DFT results

* La2HgO4 [#12]: DFT (r2SCAN) electronic contribution to the dielectric constant from r2SCAN 4.34